ZrNbNi₂Si₄ (Pmmm, No. 47) by DFT (PBE) → density of states within about 0.2 eV of the Fermi level 0.892 states/eV per atom
In₂B₃As₂Sb₃ (Cm, No. 8) by DFT (r2SCAN) → density of states within about 0.2 eV of the Fermi level 0.323 states/eV per atom
BiRuFe₂O₆ (R3, No. 146), 2.5 GPa by DFT (PBE) (remark: not the ground state) → density of states within about 0.2 eV of the Fermi level 0.800 states/eV per atom, spin polarisation near the Fermi level 1.90 %, largest spin moment on one atom 3.839 μB
WMoP2I2 (P-6m2) by LDA (VWN) → density of states within about 0.2 eV of the Fermi level 0.632 states/eV per atom